PBEsol run on α-cristobalite SiO2(101) surface with 4.9 single silanol groups per nm², band of the O-H stretch of OH bonded to Zn (one mode per cell) at the reacting site before the step Zn-O-H* + Hf(NMe2)4 → Zn-O-Hf(NMe2)3* + HNMe2 (earlier: ZnMe2 binds at O-H and loses Me as CH4, then H2O replaces the grafted group's Me with OH, releasing CH4), 1.6 nm² cell (remark: not checked against measurements; rough, from few k-points) finished: total in-plane IR intensity per cell (both components added) = 51 km/mol